[r2SCAN molecular dynamics] SiO2(101) (α-cristobalite) with OCH3 at 4.9 per nm², recoil ejection of SiO(CH3) from the surface, single 31.68 eV recoil event, entire SiO(CH3) fragment knocked perpendicularly away from the surface, initially held by 3 Si–O bonds with its Si atom 3.33 Å lower than the highest atom, lateral cell area 1.63 nm², 0 K: SiO(CH3) center-of-mass kinetic energy along the surface normal at 49.55 fs = 8.53 eV, SiO(CH3) center-of-mass kinetic energy along the surface normal at 58.26 fs = 8.00 eV, SiO(CH3) center-of-mass kinetic energy along the surface normal at 67.58 fs = 7.77 eV, SiO(CH3) center-of-mass kinetic energy along the surface normal at 77.88 fs = 7.57 eV